Computed values

When MnFeH₂ [No. 123] is calculated with PBEsol, the volume per atom is 6 A^3/atom.

When Zn₂Sc₂O₅ [No. 194] is calculated with r²SCAN, the volume per atom is 12 A^3/atom.

We ran r²SCAN on Ti₃B₂ [No. 31] and found that its volume per atom is 12 A^3/atom.

When Sc₃Zr₃Si₂P₄S₂₄Cl [No. 1] is calculated with r²SCAN+rVV10, the volume per atom is 23 A^3/atom.